Compound, Space group, Case, Theory, Remark, Result, measured
BaWC2, P1, -, r2SCAN+rVV10, -, density 7.32 g/cm³; energy above competing phases 188 meV/atom; cohesive energy 6.49 eV/atom; states at Fermi level 0.23 per eV per atom, -
Sc3ZrN, P2/m, -, DFT (r2SCAN), -, density 4.18 g/cm³; energy above competing phases 34 meV/atom; cohesive energy 5.36 eV/atom; states at Fermi level 0.66 per eV per atom, -
TiCo2Zn, Fm-3m, -, DFT (r2SCAN), -, largest atomic moment 1.15 μB; magnetisation 0.00 T; size of the spin polarisation at Fermi level 0.00 %; lead of parallel spins over the best other order -40 meV per magnetic atom, -
barium monoselenide, Cmcm, -, r2SCAN+rVV10, -, density 5.38 g/cm³; energy above competing phases 115 meV/atom; cohesive energy 4.74 eV/atom, "BaSe (Fm-3m): cohesive energy = 800 kJ/mol (heats of formation); BaSe (cubic, Fm-3m): density = 5.02 g/cm³ (298 K)"
ScAlSiO5, C2/c, -, "the learned potential PET-MAD, at its own relaxed structure and not DFT's", -, "volume in a learned potential, at its own relaxed structure 10.88 Å³ per atom; formation energy in a learned potential, at its own relaxed structures -3.347 eV per atom; energy above rivals in a learned potential, at its own relaxed structures 58 meV per atom", -
Hf2CO2, C2/m, -, r2SCAN+rVV10, -, volume 12.3 Å³ per atom, -
La4NiHfTiN7, P4_2mc, -, DFT (PBEsol), -, energy of formation -1.38 eV per atom, -
AgCoBr3, R3c, -, hybrid DFT (HSE06), -, mean altermagnetic splitting in HSE06 0.031 eV, -
NbVMnH, C2/m, -, DFT (PBEsol), the magnetic order is undecided, largest atomic moment 1.41 μB; magnetisation 0.00 T; size of the spin polarisation at Fermi level 0.00 %; lead of parallel spins over the best other order -2 meV per magnetic atom, -
ZrNbSi2, P2_1/c, -, DFT (r2SCAN), -, energy of formation -0.80 eV per atom, -
T1-pentamolybdenum trisilicide, -, (411) face, DFT (r2SCAN), -, work function 4.35 eV, -
PbMgCd4O2(OH)6F4, Pm, -, derived from G0W0@HSE06, -, widening of HSE06's gap by G0W0 1.22 eV, -